Computed values

compound  system  theory  net spin on all the As atoms [electrons]  net spin on all the Ga atoms [electrons]  net spin on all the V atoms [electrons]
ZB GaAs  vanadium replacing Ga, charge state 0, S = 1, approximately T_d symmetry  PBEsol on HSE06 geometries  -0.15  0.09  2.05